DFT results

r2SCAN+rVV10 predicts that a (1$\bar{2}$0) slab of C$_{2}$H$_{10}$Ga$_{2}$Ge$_{4}$N$_{2}$O$_{12}$ (P$\bar{1}$) (outermost layer 2 O, subsurface 2 H) has an energy of occupied surface states above the valence band maximum of 0.61 eV and a tensile surface stress τ averaged over in-plane directions of 0.5 N/m.